Simulation summary

MgPd$_{6}$Sc (space group P4/mmm, no. 123), neutral antisite Pd on the Mg sublattice, 32-atom supercell | PBEsol | near-Fermi-level density of states (DOS, window half-width ≈ 0.4 eV) 0.860 states/eV per atom
MgNi$_{2}$O$_{4}$ (space group Cmcm, no. 63), neutral Ni vacancy defect, 42-atom supercell | PBEsol | near-Fermi-level density of states (DOS, window half-width ≈ 0.4 eV) 0.431 states/eV per atom | electron spin polarization in an energy window around E$_{F}$ -0.21 % | net spin magnetisation per cell 7.735 μB | maximum spin magnetic moment on a single atom 0.739 μB
MnV$_{15}$ (space group Cmmm, no. 65), substitutional Ta impurity at the vanadium site (site 1 of 7), 1/30 substitution | r2SCAN | near-Fermi-level density of states (DOS, window half-width ≈ 0.4 eV) 1.412 states/eV per atom
Al$_{3}$Ta$_{5}$ (space group Fmmm, no. 69) | optB86b-vdW | near-Fermi-level density of states (DOS, window half-width ≈ 0.4 eV) 0.526 states/eV per atom
InNi$_{2}$Sn (space group Pmm2, no. 25), substitutional Ag impurity at the Ni site (site 1 of 4), 1/12 substitution | MGGAC (remark: doubtful: the average over energy may be far from the value at the Fermi level itself, and can even change the other way) | near-Fermi-level density of states (DOS, window half-width ≈ 0.4 eV) 0.473 states/eV per atom
BaNb$_{7}$O$_{9}$ (space group P4/mmm, no. 123), substitutional Se impurity at the O site (site 1 of 4), 1/18 substitution | r2SCAN | near-Fermi-level density of states (DOS, window half-width ≈ 0.4 eV) 0.229 states/eV per atom
O$_{2}$Ru (space group P4$_{2}$/mnm, no. 136), substitutional Cd impurity at the Ru site, 6.25% Cd substitution | r2SCAN | near-Fermi-level density of states (DOS, window half-width ≈ 0.4 eV) 0.597 states/eV per atom
Co$_{3}$Ge$_{8}$Ni$_{5}$ (space group Pm, no. 6) | LDA | near-Fermi-level density of states (DOS, window half-width ≈ 0.4 eV) 0.424 states/eV per atom
InOTi$_{3}$ (space group Cmcm, no. 63), neutral Ti vacancy defect (15-fold site), 30-atom supercell | PBEsol | near-Fermi-level density of states (DOS, window half-width ≈ 0.4 eV) 0.662 states/eV per atom
Co$_{3}$Ir$_{5}$Ru$_{4}$ (space group P3m1, no. 156), substitutional Cu impurity at the Ru site (site 1 of 4), 25% Cu substitution | MS-PBEl | near-Fermi-level density of states (DOS, window half-width ≈ 0.4 eV) 0.972 states/eV per atom | electron spin polarization in an energy window around E$_{F}$ -3.20 % | net spin magnetisation per cell 5.505 μB | maximum spin magnetic moment on a single atom 1.724 μB
La3Y2Sc4Ga6 (space group F222) | r2SCAN | near-Fermi-level density of states (DOS, window half-width ≈ 0.4 eV) 0.888 states/eV per atom | ΔE$_{mix}$ vs. I4/mmm LaSc$_{2}$Ga$_{2}$ and I4/mmm LaY$_{2}$Ga$_{2}$ 9.717 meV/atom
Cu2CoGeS4 (space group I-42m), Zn substituting for Cu, 1 in 8 | PBEsol (remark: not the ground state; doubtful: the moment doesn't fit the electron count, so bands are partly filled on this k-mesh) | near-Fermi-level density of states (DOS, window half-width ≈ 0.4 eV) 0.462 states/eV per atom | electron spin polarization in an energy window around E$_{F}$ -49.92 % | net spin magnetisation per cell 10.1 μB | maximum spin magnetic moment on a single atom 1.783 μB
Sn$_{3}$Zr$_{5}$ (space group P6$_{3}$/mcm, no. 193), substitutional Cd impurity at the Sn site, 1/12 substitution | HSE06 | near-Fermi-level density of states (DOS, window half-width ≈ 0.4 eV) 0.442 states/eV per atom
CCo$_{2}$NiSc (space group P4/mmm, no. 123), neutral antisite Co on the Sc sublattice, 30-atom supercell | HSEsol | near-Fermi-level density of states (DOS, window half-width ≈ 0.4 eV) 0.163 states/eV per atom | electron spin polarization in an energy window around E$_{F}$ -21.44 % | net spin magnetisation per cell 24.37 μB | maximum spin magnetic moment on a single atom 2.333 μB
LaMgRh$_{4}$ (space group F$\bar{4}$3m, no. 216), neutral antisite Rh on the Mg sublattice, 24-atom supercell | r2SCAN | near-Fermi-level density of states (DOS, window half-width ≈ 0.4 eV) 1.074 states/eV per atom
La2Pd4Ge3Si (space group P-4m2), neutral Pd vacancy (site 1 of 3), 30-atom cell | PBEsol | near-Fermi-level density of states (DOS, window half-width ≈ 0.4 eV) 0.561 states/eV per atom